formula & symmetry & functional & remark & ΔE_f [eV atom⁻¹] \\
\hline
Nb1 Se4 W1 & P2/m, no. 10 & rVV10 & - & -0.49 \\
Al2 Li2 S3 Se1 & C2, no. 5 & MACE-MPA-0 (machine-learned potential) & - & -1.24 \\
MgIr2Sn2 & P-3m1 & r²SCAN+SOC & - & -0.32 \\
Li2 Si1 Zn1 & F-43m, no. 216 & DFT-LDA & - & -0.32 \\
Cd1 Ga1 Sb1 Se1 & R3m, no. 160 & DFT-LDA & doubtful: it includes the strain energy of another functional's geometry & -0.32 \\
CoFBr & P21/m & rVV10 & - & -1.17 \\
Mo1 S4 Se2 W2 & P-6m2, no. 187 & DFT-LDA & doubtful: it includes the strain energy of another functional's geometry & -0.92 \\
In2 S2 Sn1 Te2 & R3m, no. 160 & vdW-DF3-opt2 & - & -0.41 \\
Cs2PbCl2Br2 & I4/mmm & GGA-PBEsol & - & -1.64 \\
K4H4TeSSe2 & Cm & GGA-PBEsol & - & -0.66 \\
Ag2 La1 Li1 P2 & P-3m1, no. 164 & r²SCAN & - & -0.82 \\
Hg4 Mg2 S5 Se1 & Cm, no. 8 & GGA-PBEsol & doubtful: it relaxed to a cell whose proportions differ from the given one's by over 8% & -0.58 \\
Bi3 Cd3 Ga1 In2 S3 & Cm, no. 8 & r²SCAN+D3(BJ)+SOC & doubtful: it includes the strain energy of another functional's geometry & -0.35 \\
Al4 As1 In1 P1 Sb3 & Cm, no. 8 & GGA-PBEsol & - & -0.21 \\
Br2 Cl4 Rb2 Ti1 & I4/mmm, no. 139 & r²SCAN & - & -2.02 \\
Br3 Cl3 Ga1 Lu1 Rb2 & P1, no. 1 & GGA-PBEsol & - & -1.79 \\
Cu3PtGa4 & P4/mmm & DFT-LDA & doubtful: it includes the strain energy of another functional's geometry & -0.11 \\
Zn4Pt2GaSi & P-6m2 & GGA-PBEsol & - & -0.40 \\
Ca1 Cu1 La1 Zn1 & P3m1, no. 156 & optPBE-vdW & - & -0.16 \\
SrZnC2O6 & R-3 & vdW-DF & doubtful: it includes the strain energy of another functional's geometry & -1.97 \\
O4 S3 Sc4 & Amm2, no. 38 & MACE-MPA-0+D3(BJ) (machine-learned potential) & - & -2.94 \\
S3 Se1 Sn2 & C2/m, no. 12 & optPBE-vdW & - & -0.45 \\
B1 Bi1 Ca1 O4 & C2/m, no. 12 & GGA-PBEsol & - & -2.25 \\
Hf1 Mg1 Pd2 & Fm-3m, no. 225 & rSCAN & - & -0.73 \\